Computed values

DFT-PBEsol run on Pd8GaTe2 (P-1), (100) surface, 8.1 Å film (remark: doubtful: the cells may differ in a second way, such as a distortion that only some of them made, so their differences needn't come from the stated change) finished: surface energy per unit area = 1.18 J/m^2
DFT-r2SCAN run on InTa3B2 (P63/mmc) finished: DOS near EF (about ±0.4 eV) = 0.277 states/eV per atom